Computed values

1. clean W(110) surface, reaction [C2H3O2]* + Mo(C6H6)2 → [C2H3O2]Mo(C6H6)* + C6H6 at a full inhibitor layer of acetic acid (bound by AcOH → C2H3O2* + ½ H2; 7.4 per nm²), less one molecule per cell,, at a gas pressure of 10 Pa, in a 1.48 nm² simulation cell: transition-state theory on optB88-vdW//r²SCAN+rVV10 (remark: not checked against measurements; a lower path may exist; from a constrained structure, not a true saddle; the top may be a constrained point on the way into the layer; the true top may be higher; with estimated vibrations) Arrhenius activation energy referenced to the adsorbed state at 250 °C 2.83 eV, base-10 logarithm of the unimolecular rate constant from the adsorbed state in s⁻¹ at 250 °C -15.3
2. clean Ru(0001) surface, reaction Ru(EtCp)(NC4H4) → C11H12NRu* + H* (by C-H scission; Ru(EtCp)(NC4H4) = (ethylcyclopentadienyl)(pyrrolyl)ruthenium) at a full inhibitor layer of aniline (bound by aniline → C6H6N* + ½ H2; 1.9 per nm²), at a gas pressure of 10 Pa, in a 1.57 nm² simulation cell: transition-state theory on r²SCAN+rVV10 (remark: not checked against measurements; a spectator ligand has slipped on or left its metal; the inhibitors move aside, over an unknown barrier; with estimated vibrations) Arrhenius activation energy referenced to the adsorbed state at 250 °C 0.72 eV, log10 of the prefactor of the reaction from the adsorbed state in s⁻¹ at 250 °C 13.1, base-10 logarithm of the unimolecular rate constant from the adsorbed state in s⁻¹ at 250 °C 6.1, log10 of the reaction probability at 250 °C 0.0
3. amorphous Si3N4 with 4.3×10¹⁴ cm⁻² NH2 and 4.3×10¹⁴ cm⁻² NH, reaction [C5H7O2]* + Mo(CO)6 → [C5H7O2]Mo(CO)5* + CO at a full inhibitor layer of acetylacetone (enol) (bound by Hacac + NH2* → C5H7O2* + NH3; 3.4 per nm²), less one molecule per cell,, at a gas pressure of 10 Pa, in a 1.16 nm² simulation cell: transition-state theory on ωB97M-V//r²SCAN+rVV10 (remark: not checked against measurements; an unconfirmed saddle; its edge-sharing tetrahedra may be unusually reactive; one patch of a glass that a learned potential made; the slab has a lower form; with estimated vibrations) Arrhenius activation energy referenced to the adsorbed state at 250 °C 1.34 eV, base-10 logarithm of the unimolecular rate constant from the adsorbed state in s⁻¹ at 250 °C -0.4, log10(k_−1/s⁻¹) for the reverse step at 250 °C 4.9, log10 of the reaction probability at 250 °C -10.9
4. clean Mo(110) surface, reaction MoO2Cl2 → MoO2Cl* + Cl* at a full inhibitor layer of pyrrole (bound by pyrrole → C4H4N* + ½ H2; 4.6 per nm²), less one molecule per cell,, at a gas pressure of 10 Pa, in a 1.54 nm² simulation cell: transition-state theory on optB88-vdW//r²SCAN+rVV10 (remark: not checked against measurements; from a constrained structure, not a true saddle; the inhibitors move aside, over an unknown barrier; with estimated vibrations) Arrhenius activation energy referenced to the adsorbed state at 400 °C 2.03 eV, base-10 logarithm of the unimolecular rate constant from the adsorbed state in s⁻¹ at 400 °C -2.0, log10(k_−1/s⁻¹) for the reverse step at 400 °C 12.1, log10 of the forward rate per site in s⁻¹ at 400 °C, ignoring the reverse reaction -2.0
5. amorphous Ta2O5 with 4.7 OH per 100 Å² of surface, reaction O-H* + Ru(chd)(CO)3 → O-Ru(CO)3(chd·H)* (Ru(chd)(CO)3 = tricarbonyl(1,3-cyclohexadiene)ruthenium), at a gas pressure of 10 Pa, in a 1.27 nm² simulation cell: transition-state theory on optB88-vdW//r²SCAN+rVV10 (remark: r2SCAN+rVV10 missed its lab check on sticking probabilities; one patch of a glass that a learned potential made; the slab has a lower form; with estimated vibrations) Arrhenius activation energy referenced to the adsorbed state at 250 °C 1.33 eV, base-10 logarithm of the unimolecular rate constant from the adsorbed state in s⁻¹ at 250 °C -1.3, log10 of the forward rate per site in s⁻¹ at 250 °C, ignoring the reverse reaction -4.5
6. (0001) surface of wurtzite CoO bearing 5.7 bridging OH groups per square nanometre, representing cobalt native oxide, reaction O-H* + HfCp(OMe)3 → O-Hf(C5H5)(OMe)2* + MeOH (HfCp(OMe)3 = (cyclopentadienyl)trimethoxohafnium), at a gas pressure of 10 Pa, in a 1.40 nm² simulation cell: transition-state theory on r²SCAN+rVV10 (remark: this method missed its lab check on sticking probabilities; includes a rearrangement of the surface) Arrhenius activation energy referenced to the adsorbed state at 250 °C 0.25 eV, log10 of the prefactor of the reaction from the adsorbed state in s⁻¹ at 250 °C 14.4, base-10 logarithm of the unimolecular rate constant from the adsorbed state in s⁻¹ at 250 °C 12.0
7. amorphous SiO2 with 4.1 OH per 100 Å² of surface, reaction [C2H3O2]* + Mo(CO)6 → [C2H3O2]Mo(CO)5* + CO at a full inhibitor layer of acetic acid (bound by AcOH + OH* → C2H3O2* + H2O; 3.4 per nm²), at a gas pressure of 10 Pa, in a 1.45 nm² simulation cell: transition-state theory on r²SCAN+rVV10 (remark: not checked against measurements; from a constrained structure, not a true saddle; one patch of a glass that a learned potential made; the slab has a lower form; with estimated vibrations) Arrhenius activation energy referenced to the adsorbed state at 250 °C 1.38 eV, log10 of the prefactor of the reaction from the adsorbed state in s⁻¹ at 250 °C 12.5, base-10 logarithm of the unimolecular rate constant from the adsorbed state in s⁻¹ at 250 °C -0.8, log10(k_−1/s⁻¹) for the reverse step at 250 °C 7.3, log10 of the reaction probability at 250 °C -11.5
8. bare TiN(100) slab, reaction MoO2Cl2 → MoO2Cl* + Cl* at a full inhibitor layer of bis(dimethylamino)dimethylsilane (bound by SiMe2(NMe2)2 → SiC4H12N* + C2H6N*; 1.1 per nm²), less one molecule per cell,, at a gas pressure of 10 Pa, in a 1.78 nm² simulation cell: transition-state theory on r²SCAN+rVV10 (remark: not checked against measurements; its electronic state is in doubt; with estimated vibrations) Arrhenius activation energy referenced to the adsorbed state at 400 °C 0.91 eV, log10 of the prefactor of the reaction from the adsorbed state in s⁻¹ at 400 °C 13.2, base-10 logarithm of the unimolecular rate constant from the adsorbed state in s⁻¹ at 400 °C 6.4, log10(k_−1/s⁻¹) for the reverse step at 400 °C 10.2, log10 of the forward rate per site in s⁻¹ at 400 °C, ignoring the reverse reaction 4.2